Simulation summary

rhombohedral Li$_{8}$HfO$_{6}$ (lithium hafnium oxide) in R-3; PBE; directional harmonic mean hole mass ⟨1/m$_{h}$*⟩⁻¹: 1.250 m0
YLuAl2O6 in No. 164, (10-10)-plane biaxial strain: +1.6%, cell clamped out of plane; mBJ; electron band mass: 0.45 m0
rhombohedral LiBS$_{2}$ in R3m, under an applied pressure of 2 GPa; PBE; dilatation ΔV/V: -3.152 %
Al4SbPAs2 in Pm; PBE (remark: doubtful); electron band mass: 0.16 m0
monoclinic ordered InP$_{0.375}$As$_{0.625}$ in P2; LAK; computed minimum vertical band gap: 0.903 eV
monoclinic intermetallic MnFe$_{2}$ in C2/m; PBEsol; shortest Mn–neighbor distance in the first coordination shell: 2.454 Å; d$_{max}$ from Mn to its first coordination shell: 2.467 Å
TiMoAl6 in P4/mmm; LDA; total density of states (TDOS) at E$_{F}$: 0.371 states/eV per atom
rhombohedral ordered InP$_{0.5}$As$_{0.5}$ in R3m; PBEsol (remark: doubtful: so small a gap may close between the k-points); computed band gap: 0.04 eV
rhombohedral Cd$_{3}$Zn$_{2}$S$_{4}$Se in R3m; Stillinger-Weber (force field) (remark: without LO-TO splitting); highest Γ-point phonon frequency: 443 1/cm
Nb4AsP3 in C2, -2% biaxial strain in the (010) plane; PBEsol; d$_{max}$ from Nb to its first coordination shell: 2.558 Å; strain perpendicular to the (010) plane: 2.093 %
Fe3CoAu2 in P3m1; SCAN; N(E) within ~0.2 eV of E$_{F}$: 0.893 states/eV per atom; spin polarization ratio near the Fermi energy: -68.97 %; highest spin moment of any atom: 2.991 μB
GeSi3O8 in C2, +1% biaxial strain in the (001) plane, other dimensions held; GLLB-SC (remark: doubtful); directional harmonic mean hole mass ⟨1/m$_{h}$*⟩⁻¹: 2.914 m0